## YMgCu4 (F-43m), r2SCAN structure
GGA-PBEsol results
ballistic conductance per unit area across the (001) plane: 0.540 ×10¹⁵ S/m²
ballistic conductance per unit area across the (110) plane: 0.595 ×10¹⁵ S/m²
ballistic conductance per unit area across the (111) plane: 0.592 ×10¹⁵ S/m²